Computed values

compound	case	functional	result
bare AlN (11-20) surface	neutral Sb atom on N's site, 1.07 nm² supercell	r2SCAN+rVV10	mean length of the Sb atom's bonds to the host (in the fifth atomic layer) 2.52 Å
hydrogen-terminated GaN(0001) surface	neutral Sb atom on N's site, θ_H = 0.75 ML, cell area 1.05 nm²	r2SCAN+rVV10	mean length of the Sb atom's bonds to the host (in the sixth atomic layer) 2.52 Å